Calculated properties

Al2InGa3AsN5 (P3) / DFT-PBEsol / ε_s 12.6
rock salt CsH / DFT-PBEsol / ε_s 9.7